Ba2BiSbS6 in C2/m | PBE | cell volume per atom 27.7 Å^3/atom